Calculated properties

We ran r2SCAN on the HfMoO$_5$ (010) surface (Cm) (9.6 Å film) and found that its ionization energy is 7.18 eV.